[PBEsol] TaAu3 (I4/mmm): volume = 16.9 Å³ per atom
[WC] ZnTiN2 (I-42d): mean electron mass = 0.72 electron masses
[RS-DDH] Al2SeS (P2/m): calculated band gap = 2.40 eV
[PBEsol] Al2PdHf (P4/mmm), constrained to the HfPdGa2 lattice: density of states within about 0.2 eV of the Fermi level = 0.408 states/eV per atom, mean Fermi velocity = 6.187 10⁵ m/s, Drude plasma energy (mean over directions) = 5.288 eV, Drude plasma energy (in the basal plane) = 5.387 eV, Drude plasma energy (along c) = 5.084 eV, resistivity times mean free path, ρλ (mean over directions) = 11.87 10⁻¹⁶ Ω m²
[r²SCAN+rVV10] Sn6SiS2O6 (R3m): mean electron mass = 0.49 electron masses
[r2SCAN] CuAsSe (P-3m1): resistivity times mean free path, ρλ (along c) = 30.04 10⁻¹⁶ Ω m²
[PBEsol] HgCu2SiSe3S (Cm): energy of formation = -0.32 eV per atom
[LDA] half-Heusler CoTiSb, +1.5% biaxial strain parallel to (001) (remark: doubtful): mean electron mass = 2.25 electron masses
[r2SCAN] ZnNa4As2 (R-3m), -0.8% biaxial strain parallel to (0001): calculated band gap = 1.02 eV
[PBEsol] AuLiH2 (R-3m): bulk modulus = 43 GPa
[PBEsol] KNa2VO4 (I-42m), at 2.5 GPa: volume = 14.2 Å³ per atom
[RS-DDH] SbAs3O4F4 (P1): calculated smallest direct gap = 6.434 eV